DFT results

a free-standing (101) film of 3 cation layers cut from non-polar orthorhombic (Pbcn) Hf0.5Zr0.5O2, indexed on a 4.9 × 5.7 × 5.2 Å cell, Hf and Zr in alternate planes, bare
functional: r2SCAN+rVV10
remark: not checked against measurements; the film left that phase as it relaxed, and what it became depends on the search
mean bond length of oxygen with 2 cation neighbours on the face of higher vacuum level E_vac: 2.08 angstrom
average net Bader charge of O with 2 cation neighbors at the face with the higher E_vac: -1.33 e
mean bond length of oxygen with 3 cation neighbours on the face of higher vacuum level E_vac: 2.13 angstrom
average net Bader charge of O with 3 cation neighbors at the face with the higher E_vac: -1.32 e

a free-standing (001) film of 8 cation layers cut from polar orthorhombic (Pca21) ZrO2, polar axis c, with 2 H2O taken up on each face and 1 × (H⁺ taken off on the positive face and H⁺ added on the negative face) per 27 Å² cell
functional: r2SCAN+rVV10
remark: not checked against measurements
mean bond distance from O to its 2 nearest-neighbor cations at the surface the polarization points toward: 2.03 angstrom
average Bader charge of O_2c on the P+ surface: -1.30 e
mean metal–OH distance for OH bonded to 2 metal atoms at the positive polar face: 2.18 angstrom
average net Bader charge of 2-fold cation-coordinated OH at the positive polar surface: -0.69 e

slab model of the orthorhombic Pca21 HfO2 (101) surface (free-standing, 8 cation layers), polarization axis c, -1.5% applied biaxial strain, 1 OH⁻ bound to the positively poled surface and as many H⁺ to the negatively poled one per 35 Å² cell
functional: r2SCAN+rVV10
remark: not checked against measurements
average bond length of 2-fold coordinated O at the negative polar surface: 1.97 angstrom
average net Bader charge of O with 2 cation neighbors at the P− surface: -1.25 e
average bond length of 3-fold coordinated O at the negative polar surface: 2.12 angstrom
average net Bader charge of O with 3 cation neighbors at the P− surface: -1.31 e
mean bond length ⟨d⟩ between OH and its 2 cation neighbours on the face with negative bound charge: 2.20 angstrom
⟨q_Bader⟩ for OH coordinated by 2 cations on the negative polar face: -0.70 e

2-cation-layer free-standing (110) slab of α-PbO2-structured TiO2 (Pbcn), indexed with a = 4.5 Å, b = 5.5 Å, c = 4.9 Å, no adsorbates
functional: r2SCAN+rVV10
remark: not checked against measurements
average metal–oxygen bond distance for surface O bonded to 2 cations: 1.82 angstrom
mean Bader charge of 2-coordinate oxygen at the surface: -1.03 e
average metal–oxygen bond distance for surface O bonded to 3 cations: 1.95 angstrom
mean Bader charge of 3-coordinate oxygen at the surface: -1.21 e